First-principles data

phi-AgIn2 (space group I4/mcm), Ni substituting for In, 1 in 16 by r2SCAN+rVV10 → electronic DOS in a window of about ±0.4 eV centered on the Fermi energy 0.380 states/eV per atom
trigonal Li2SrSe2 (11-20) (space group P-3m1), t_film = 6.4 Å by TPSS (remark: doubtful: it includes the strain energy of another functional's geometry) → surface energy σ 0.56 J/m2
tetragonal Ta2MoPd (110) (space group P4/mmm), t_film = 4.6 Å by PBEsol → electronic DOS in a window of about ±0.2 eV centered on the Fermi energy 0.956 states/eV per atom
trigonal IrRhPd (10-10) (space group P-3m1), t_film = 9.4 Å by r2SCAN+SOC (remark: doubtful: it includes the strain energy of another functional's geometry) → surface energy σ 2.38 J/m2